Simulation summary

## InGaZnO₄ with an amorphous structure, O atom (bonded to 1 In, 1 Ga and 2 Zn; 3.56 Å from the defect) at an O vacancy holding one H (charge -1; as H on metal; the missing O was bonded to 3 In; nearest metals In at 1.9 Å, In at 2.0 Å, In at 2.2 Å, Zn at 3.0 Å and In at 3.1 Å)
r2SCAN results
remark: such values missed their lab check; a learned potential made the glass; it may ionize in a larger cell; metals trap two of the electrons, and in HSE06 such forms are almost never as stable as charge +1; the sign means little, as η is near 1
C_Q (e²qQ/h) of ¹⁷O: -1.25 MHz
quadrupole asymmetry parameter η: 0.93